With rev-vdW-DF2, we obtain for an ordered monolayer of the phosphonic acid C10H6F17O3P (R-PO(OH)2 → RPO3H* + H*, R = 1H,1H,2H,2H-perfluorodecyl, H* on a surface anion) on clean rutile GeO2 (110) surface (surface density 2.24 molecules per nm², 2 in each cell) (remark: this kind of calculation missed its lab check; sensitive to the slab's thickness; such tilts were far too large; protons moved, so the layer isn't quite the equation's product) an average chain tilt angle with respect to the surface normal of 53.5 deg.
With LAK ΔSCF on r2SCAN geometries, we obtain for an O atom (neighbours In at 2.09 Å (which has 5 O), In at 2.11 Å (6 O), In at 2.28 Å (6 O), In at 2.46 Å (6 O)) in indium gallium oxide (amorphous, 2 In per 1 Ga) (non-defective cell, melt-quench realization 6) (remark: not checked against measurements; a learned potential made the glass) a XPS chemical shift ΔEb of the O 1s level relative to its mean in the defect-free film of -0.56 eV.
With HSE06 on r2SCAN geometries, we obtain for an In atom (bonded to 6 O at 2.14 to 2.26 Å) in amorphous In-Ga-Zn oxide (In:Ga:Zn = 4:1:1) (defect-free, quenched sample 5) (remark: such values missed their lab check, which had only other elements; a learned potential made the glass; the sign means little, as η is near 1) a C_Q(¹¹⁵In) of 134 MHz.
With r2SCAN ΔSCF on r2SCAN+rVV10 geometries, we obtain for a C atom (in C5H7CuO2; bonded to O and 2 C; one of 2 alike) of the adsorbed product of the step O-H* + Cu(acac)2 → O-Cu(acac)* + Hacac on α-cristobalite SiO2(101) surface with 4.9 single silanol groups per nm² (surface coverage 0.61 nm⁻²) (remark: its lab check passed, but had no case like this; the product may have lower forms) a C 1s core-level binding energy (CLBE, from the surface's pre-adsorption vacuum level, aligned to one measured peak) of 292.92 eV.